Ba2ZnSbO6 in #225 by r2SCAN+rVV10, from the Fermi surface -> average Drude plasma frequency 2.01 eV
Lu2PSe in #141 by r2SCAN+rVV10, from the Fermi surface -> average Drude plasma frequency 4.83 eV
Cu5ZnSi in P4/mmm by r2SCAN, from the Fermi surface -> average Drude plasma frequency 7.46 eV
Sm4Ni10As7 in #174 by r2SCAN+rVV10, from the Fermi surface -> average Drude plasma frequency 1.70 eV
Mg2Ag3In in #164 by r2SCAN, from the Fermi surface -> average Drude plasma frequency 7.15 eV
Cs6PdH2 in P-3m1 by r2SCAN+rVV10, from the Fermi surface -> average Drude plasma frequency 1.99 eV
AuGe in #63 by r2SCAN, from the Fermi surface -> average Drude plasma frequency 6.45 eV
Cu12Al17 in #217 by r2SCAN, from the Fermi surface -> average Drude plasma frequency 5.46 eV
zinc telluride in #63 by r2SCAN+rVV10, from the Fermi surface -> average Drude plasma frequency 3.86 eV
LiThSb2 in #139 by r2SCAN, from the Fermi surface -> average Drude plasma frequency 3.28 eV
nickeline (NiAs) in P63/mmc by r2SCAN, from the Fermi surface -> average Drude plasma frequency 6.69 eV
Po3Se4 in #15 by r2SCAN+rVV10, from the Fermi surface -> average Drude plasma frequency 3.82 eV
Zn19Ta14Te18S4 in P-4m2 by r2SCAN, from the Fermi surface -> average Drude plasma frequency 1.70 eV
Sn3SbTe2 in #164 by r2SCAN+rVV10, from the Fermi surface -> average Drude plasma frequency 4.85 eV
scandium polonide in #225 by r2SCAN, from the Fermi surface -> average Drude plasma frequency 3.79 eV
In4Sn3 in #166 by r2SCAN, from the Fermi surface -> average Drude plasma frequency 8.38 eV
Ni5Si3 in C2/c by r2SCAN, from the Fermi surface -> average Drude plasma frequency 3.56 eV
ordered CuGa0.5Al1.5 in #115 by r2SCAN, from the Fermi surface -> average Drude plasma frequency 8.00 eV
CuAg2Zn3 in #123 by r2SCAN, from the Fermi surface -> average Drude plasma frequency 8.93 eV
Na2SrN6 in #71 by r2SCAN, from the Fermi surface -> average Drude plasma frequency 2.67 eV
Cu3SeS2 in R-3m by r2SCAN, from the Fermi surface -> average Drude plasma frequency 3.98 eV